DFT results

| formula | system | functional | remark | EB(Ga 2p3/2) (adsorbate-free surface E_vac = 0, calibrated to one experimental line) [eV] |
|---|---|---|---|---|
| clean surface of InGaZnO4 in the amorphous phase | surface Ga atom (bonded to 3 O, and to Co of the adsorbate; 1.9 Å below the adsorbate-free surface's top heavy atom) beside intact adsorbed CoCp(CO)2, adsorption density 0.86 nm⁻² | HSE06 ΔSCF on r2SCAN+rVV10 geometries | its lab check passed, but had no case like this; one small patch, and a learned potential made the glass; its calibration, in a metal, may not carry over; a bond of the surface opens | 1122.65 |